Crystal & Symmetry & System & Functional & Remark & Reorganisation energy λ for q = -2, starting at the q = -1 equilibrium geometry [eV] \\
\hline
monoclinic HfO$_{2}$ & P2$_{1}$/c & Co interstitial (Co$_{i}$), net spin 0 μB at charge -1 and 1 μB at charge -2 & HISS & a lower electronic state was found; one charge is never the lowest (negative U); from an extrapolated curve; such values missed their lab check & 1.14 \\